* BeCa2N2 in C2/m, monoclinic: r²SCAN+rVV10 mass per unit volume 2.73 g/cm3, formation energy with respect to competing phases 40 meV/atom, atomization energy per atom 4.73 eV atom⁻¹